Computed values

Formula	Symmetry	Case	Method	Remark	Volume [A^3/atom]
Fr2AgYBr2Cl4	I4/mmm	-	PBEsol	-	31.5
Al2Ca2Se5	P-3m1	(0001)-plane biaxial strain: +1%	HSE06+D3	-	26.3
Ga2B2P3Sb	R3m	-	r2SCAN	-	17.6
AlCoRhZr	F-43m	-	PBEsol	not the ground state	14.5
In5ZrMg2	C222	-	MACE-MPA-0 (machine-learned potential)	-	23.5
VLiSe3	Cm	-	PBEsol	-	24.0
Ru6Hf2B	Fm-3m	-	SevenNet-0 (machine-learned potential)	-	14.7
TaAgCl6	R-3	-	HSE06	-	26.8